[rev-vdW-DF2] Al1 B4 N4 P1 (space group Cm) (remark: doubtful): hole effective mass mh* harmonically averaged over directions = 0.455 m0
[PBE+D3] Al1 In3 N4 (space group Pm), (100) biaxial strain, ε = +1.5%: hole effective mass mh* harmonically averaged over directions = 0.211 m0
[PBEsol] Cl3 Ge2 Mg2 N3 (space group R3): hole effective mass mh* harmonically averaged over directions = 1.316 m0
[PBE] Au1 Na1 O4 Sc2 (space group C2/m) (remark: doubtful): hole effective mass mh* harmonically averaged over directions = 0.689 m0
[r2SCAN] In4 N8 Sc3 Y1 (space group P3m1), (11-20) in-plane biaxial strain of -3%, no out-of-plane cell relaxation: hole effective mass mh* harmonically averaged over directions = 1.157 m0, E_strain = 26.60 meV/atom, average in-plane stress (tensile positive) = -9.311 GPa
[PBEsol+D3] zhangpeishanite (BaFCl), under 0.5 GPa: hole effective mass mh* harmonically averaged over directions = 1.401 m0
[PBEsol] Sb2SeTe2, sheet: hole effective mass mh* harmonically averaged over directions = 0.332 m0
[r2SCAN] NaLaHf2O6 (space group Fm-3m) (remark: doubtful): hole effective mass mh* harmonically averaged over directions = 1.510 m0
[LDA] Ge1 O4 Si1 (space group C2) (remark: doubtful): hole effective mass mh* harmonically averaged over directions = 4.516 m0
[PBE] Ca1 O6 Pb1 Zr2 (space group P4/mmm) (remark: doubtful): hole effective mass mh* harmonically averaged over directions = 1.627 m0
[GLLB-SC] Hf1 O8 Ti2 Zr1 (space group Cm), sheared by +3.38% between the [010] and [100] axes (remark: doubtful): hole effective mass mh* harmonically averaged over directions = 6.164 m0
[PBE] Hf3Zr3N4O6 (space group Cm), +0.75% shear strain between [001] and [100] (remark: doubtful): hole effective mass mh* harmonically averaged over directions = 1.477 m0
[vdW-DF] PbHfN2 (space group P4/nmm): hole effective mass mh* harmonically averaged over directions = 0.276 m0
[PBE+U] Hf1 O6 Pb2 Ti1 (space group R3m): hole effective mass mh* harmonically averaged over directions = 0.701 m0, relative energy vs. the P4/mmm polymorph = -27.27 meV/atom
[rev-vdW-DF2] Al1 B3 N3 P1 (space group Imm2), under 1.5 GPa: hole effective mass mh* harmonically averaged over directions = 0.546 m0
[PBE] Mg1 O6 Si2 Zn1 (space group R3): hole effective mass mh* harmonically averaged over directions = 2.233 m0
[PBE] K2La2Ti3O10 (space group I4/mmm), +0.8% biaxial strain in the (110) plane (remark: doubtful): hole effective mass mh* harmonically averaged over directions = 1.915 m0
[PBEsol] Li2 O6 Ta1 V1 (space group R3), at the lattice parameters of Li2TaNbO6: hole effective mass mh* harmonically averaged over directions = 1.956 m0
[r2SCAN] C2 Si1 Ti1 (space group P3m1) (remark: doubtful): hole effective mass mh* harmonically averaged over directions = 3.479 m0
[PBEsol] Hf1 O8 Ti1 Zr2 (space group Pm), (001) biaxial strain, ε = +1.2% (remark: doubtful): hole effective mass mh* harmonically averaged over directions = 1.676 m0
[LDA] PbZnO2 (space group P4mm) (remark: doubtful): hole effective mass mh* harmonically averaged over directions = 0.823 m0
[PBEsol] O2 Ti1 (space group Pca2_1), at the lattice parameters of HfO2: hole effective mass mh* harmonically averaged over directions = 1.411 m0; vs measured: unstrained O2 Ti1 (anatase, I41/amd): hole mass = 0.8 m_e
[PBEsol] O6 Pb2 Sn1 Zr1 (space group Pmm2), at the lattice parameters of Pb2TiSnO6: hole effective mass mh* harmonically averaged over directions = 0.537 m0
[mBJ] Lu1 Nb1 O4 (space group P-4m2): hole effective mass mh* harmonically averaged over directions = 2.140 m0